Task: estimate the rev-vdW-DF2 result for Mo_3 cluster supported on a MoS2 monolayer (lowest form found, unreacted with the surface) (remark: the same calculation in r2SCAN+rVV10 missed its lab check; rests on an intact structure that is metastable against reacting with the surface; the flat form isn't level).
Answer: energy to remove one atom from the cluster as an isolated adatom 2.73 eV